Simulation summary

| formula | space group | method | remark | formation energy from the elements [eV atom⁻¹] |
|---|---|---|---|---|
| Ba2AgCuTe2F2 | P-4m2 | SevenNet-l3i5 (machine-learned potential) | - | -1.96 |
| Hf2WS2Se4 | P3m1 | PET-OMat-S (machine-learned potential) | doubtful: it includes the strain energy of another functional's geometry | -0.99 |
| ScYCs<sub>2</sub>Se<sub>4</sub> | #164 | LDA | doubtful: it includes the strain energy of another functional's geometry | -1.70 |
| TaF<sub>3</sub>Cl | #221 | LDA | - | -2.42 |
| YLaCs<sub>2</sub>O<sub>4</sub> | #10 | LDA | doubtful: it includes the strain energy of another functional's geometry | -2.94 |
| CdNi<sub>2</sub>Sc | #225 | SevenNet-l3i5 (machine-learned potential) | - | -0.31 |
| TlAsP2S6 | P21 | PBEsol | - | -0.27 |
| Nb3C2 | Cmcm | LDA | doubtful: it includes the strain energy of another functional's geometry | -0.55 |
| CaHfN2 | I41/amd | r2SCAN | - | -1.70 |
| Sr2Au6In | Fm-3m | PET-MAD-S 1.6 (machine-learned potential) | - | -0.59 |
| GaY<sub>2</sub>Sc<sub>2</sub>Sb<sub>5</sub> | #166 | r2SCAN | - | -0.90 |
| AlInNSb | #26 | PBEsol | - | -0.19 |
| PdNi<sub>3</sub>PtZr | #9 | BEEF-vdW | doubtful: it includes the strain energy of another functional's geometry | -0.45 |
| CoTeBr | #156 | vdW-DF2 | - | -0.38 |
| GaPt<sub>2</sub>Ca<sub>2</sub> | #71 | PBEsol | - | -0.93 |
| YInHf2O7 | Imma | BLYP | doubtful: it includes the strain energy of another functional's geometry | -3.23 |
| Bi<sub>2</sub>Al<sub>4</sub>GaInSb<sub>4</sub> | #8 | r2SCAN | - | -0.16 |
| GaSiO<sub>3</sub> | #162 | HSE06 | - | -2.40 |
| W<sub>6</sub>VTa | #65 | HSE06 | - | -0.07 |
| Cs2AlGaS4 | C2 | PBEsol | - | -1.20 |
| RuAgCu2 | P2/m | HSE06 | doubtful: it includes the strain energy of another functional's geometry | 0.34 |
| Li<sub>8</sub>Au | #139 | PBEsol | - | -0.16 |
| Zn<sub>2</sub>BeCaS<sub>4</sub> | #121 | PET-OMat-S (machine-learned potential) | - | -1.10 |
| W2ReS4Se2 | Cm | rev-vdW-DF2 | - | -0.64 |